Si0.5Ge0.5(100), with OH on each dimer's Si and H on its Ge, on alternate sides of the row, recoil ejection of H from the surface, PKA: outermost H with 1 H–O bond to the surface, E<sub>PKA</sub> = 5.239 eV, direction: outward normal, cell: 1.22 nm², temperature: 0 K, one trajectory; r²SCAN molecular dynamics; kinetic energy of the H along the normal (at 1.81 fs): 3.36 eV; kinetic energy of the H along the normal (at 4.31 fs): 1.06 eV; kinetic energy of the H along the normal (at 9.4 fs): 0.27 eV; kinetic energy of the H along the normal (at 17.12 fs): 0.19 eV
rearranged form of α-cristobalite SiO2(101) with NH2, recoil ejection of H from the surface, PKA: outermost H with 1 H–N bond to the surface, E<sub>PKA</sub> = 5.469 eV, direction: outward normal, cell: 1.63 nm², temperature: 0 K, one trajectory; r²SCAN molecular dynamics; kinetic energy of the H along the normal (at 1.81 fs): 3.20 eV; kinetic energy of the H along the normal (at 4.56 fs): 0.92 eV; kinetic energy of the H along the normal (at 10.46 fs): 0.27 eV; kinetic energy of the H along the normal (at 17.38 fs): 0.20 eV; kinetic energy of the H along the normal (at 26.19 fs): 0.18 eV